Calculated properties

DD-r²SCAN gives a complex of manganese incorporated on the gallium sublattice and a nitrogen vacancy in alpha-GaN (net magnetization 3 μB (q = +2), 4 μB (q = +1)) (remark: such values missed their lab check) a lattice relaxation energy in charge state +2, starting from the relaxed structure of charge state +1 of 0.63 eV, a Huang–Rhys factor for lattice relaxation after the charge-state change +1 → +2, evaluated in charge state +2 of 16, an energy of the effective phonon mode at charge +2, 1D configuration coordinate for the +2/+1 transition of 35 meV, a lattice relaxation energy in charge state +1, starting from the relaxed structure of charge state +2 of 0.75 eV, a Huang–Rhys factor for lattice relaxation after the charge-state change +2 → +1, evaluated in charge state +1 of 18 and an energy of the effective phonon mode at charge +1, 1D configuration coordinate for the +2/+1 transition of 36 meV.